At the r²SCAN+rVV10 level, NaCeBrCl4 (C2/m) shows an energy above hull of 102 meV/atom, a cohesive energy of 3.83 eV/atom and a density of 2.88 g/cm³.
According to DFT-r2SCAN, GaPdLiO₄ (Imma) has an energy above hull of 0.0 meV/atom, a cohesive energy of 4.36 eV/atom and a density of 5.57 g/cm³.